Compound & Space group & Case & Method & Remark & ¹¹⁵In isotropic hyperfine constant [MHz] & ¹¹⁵In anisotropic HF coupling A_aniso (A∥ = A_iso + 2A_aniso) [MHz] \\
\hline
bixbyite In2O3 & - & Ga_In–Al_In complex, charge +1, spin 1/2, on the In site with 6 O at a mean 2.18 Å and the In site with 6 O at a mean 2.19 Å, about C1 symmetry, nucleus: In with 6 O at 2.12 to 2.35 Å, 2.35 Å from the atom with the most spin & DD-PBE0 on HSE06 geometries & the isotropic part lacks core polarization & -35.6 & -2.05 \\
InP & - & Pt_In defect, charge +1, spin 1, about Cs symmetry, nucleus: In with 4 P at 2.55 to 2.60 Å, 4.15 Å from the atom with the most spin, mean of 2 alike & DD-PBE0 on HSE06 geometries & the ground state is unsure; the isotropic part lacks core polarization & 25.0 & 4.74 \\
ZnGaInO4 & P2/m & Rh_Ga defect, Ga and Zn ordered in rows, charge 0, spin 1, about Cs symmetry, nucleus: In with 6 O at 2.16 to 2.24 Å, 3.67 Å from the atom with the most spin & DD-PBE0 on HSE06 geometries & the isotropic part lacks core polarization & 2.31 & 0.45 \\